Calculated properties

Task: estimate the DFT (PBEsol) result for YMoPt2 in Amm2.
Answer: energy of formation -0.5 eV/atom

Task: estimate the DFT (PBEsol) result for NbTaC2 in P4/mmm, tetragonal.
Answer: energy of formation -0.7 eV/atom

Q: What does DFT (r2SCAN) give for Al2LuScO6 in P21/c, monoclinic?
A: The energy of formation is -3.4 eV/atom.

Task: estimate the DFT (LDA) result for Pb4Sn4C5Ge3 in P3m1, trigonal (remark: doubtful: it includes the strain energy of another functional's geometry).
Answer: energy of formation 1.0 eV/atom

Task: estimate the DFT (PBE) result for CoFe5Se6 in P-3m1, trigonal.
Answer: energy of formation -0.1 eV/atom

Experiment gives K2SnCl6 (Fm-3m) a formation enthalpy of -1477 kJ/mol (298 K).
Task: estimate the rSCAN result for monoclinic potassium hexachlorostannate (remark: doubtful: it includes the strain energy of another functional's geometry).
Answer: energy of formation -1.7 eV/atom

Q: What does MACE-MPA-0 (machine-learned potential) give for La3Pt3As4 in I-43d?
A: The energy of formation is -1.1 eV/atom.

Task: estimate the rev-vdW-DF2 result for MoTaTi2Se8 in Pmm2, orthorhombic.
Answer: energy of formation -0.9 eV/atom

Task: estimate the DFT (PBE) result for CdMgSe2 in P3m1, trigonal.
Answer: energy of formation -0.9 eV/atom

Task: estimate the DFT (r2SCAN) result for MoPdGe in P4/nmm.
Answer: energy of formation -0.1 eV/atom

Q: What does DFT (PBEsol) give for Ti2ZrVSi4 in Pmmm?
A: The energy of formation is -0.5 eV/atom.

Task: estimate the MACE-MPA-0 (machine-learned potential) result for TaZr3C4 in Pm-3m, cubic.
Answer: energy of formation -0.8 eV/atom

Task: estimate the DFT (PBE) result for Al3PAs2 in C222.
Answer: energy of formation -0.5 eV/atom

Task: estimate the TPSS result for Cr2PAs in Pmn21, orthorhombic (remark: doubtful: it includes the strain energy of another functional's geometry).
Answer: energy of formation -0.3 eV/atom

Task: estimate the DFT (PBE) result for CdPbTe2O6 in Pm, monoclinic (remark: doubtful: it includes the strain energy of another functional's geometry).
Answer: energy of formation -1.0 eV/atom

Task: estimate the PET-OMat-S (machine-learned potential) result for Al2In3NAs4 in R3m, rhombohedral.
Answer: energy of formation -0.2 eV/atom

Task: estimate the DFT (LDA) result for Cd3MgSe2Te2 in P3m1, trigonal (remark: doubtful: it includes the strain energy of another functional's geometry).
Answer: energy of formation -0.5 eV/atom

Q: What does DFT (PBEsol) give for La2PbTiO6 in R-3?
A: The energy of formation is -2.9 eV/atom.

In experiments on GaAs (F-43m), the formation enthalpy is -71 kJ/mol, or -0.368 eV/atom (298 K).
Q: What does DFT (r2SCAN) give for zinc-blende GaAs in F-43m?
A: The energy of formation is -0.5 eV/atom.

Q: What does r2SCAN+D4 give for Cd3S2Se in P-3m1, trigonal (remark: doubtful: it includes the strain energy of another functional's geometry)?
A: The energy of formation is -0.7 eV/atom.

Q: What does DFT (PBE) give for TlGaPAs in Pmm2?
A: The energy of formation is -0.1 eV/atom.

Q: What does SevenNet-l3i5+D3(BJ) (machine-learned potential) give for In4PAs2Sb in Amm2, orthorhombic?
A: The energy of formation is -0.1 eV/atom.

Task: estimate the PBE+U result for W5VK2O18 in Cmmm, orthorhombic.
Answer: energy of formation -2.3 eV/atom

Task: estimate the DFT (PBEsol) result for MoWS4 in Pm, monoclinic (remark: doubtful: it includes the strain energy of another functional's geometry).
Answer: energy of formation -0.9 eV/atom

Task: estimate the DFT (PBE) result for Sr2HfPbO6 in I4/m (remark: doubtful: it includes the strain energy of another functional's geometry).
Answer: energy of formation -2.5 eV/atom

Task: estimate the DFT (PBE) result for GeSiCSn in P3m1, trigonal.
Answer: energy of formation 0.4 eV/atom

Task: estimate the DFT (PBEsol) result for vacancy-ordered double perovskite cesium hexabromostannate in Fm-3m, cubic.
Answer: energy of formation -1.4 eV/atom

Task: estimate the RPBE result for WHf2TaO8 in Cmm2, orthorhombic (remark: doubtful: it includes the strain energy of another functional's geometry).
Answer: energy of formation -2.7 eV/atom

Q: What does DFT (LDA) give for Ru2TaSrSi2 in P4mm, tetragonal (remark: doubtful: it includes the strain energy of another functional's geometry)?
A: The energy of formation is -0.3 eV/atom.

Q: What does DFT (r2SCAN) give for Ti2CaPbO6 in Pmm2, orthorhombic (remark: doubtful: it includes the strain energy of another functional's geometry)?
A: The energy of formation is -3.0 eV/atom.

Task: estimate the PBE+D3(BJ) result for TaSSe in C2, monoclinic.
Answer: energy of formation -1.0 eV/atom

Task: estimate the DFT (PBE) result for Al3Ta3C5 in P63/mmc, hexagonal (remark: doubtful: it includes the strain energy of another functional's geometry).
Answer: energy of formation -0.3 eV/atom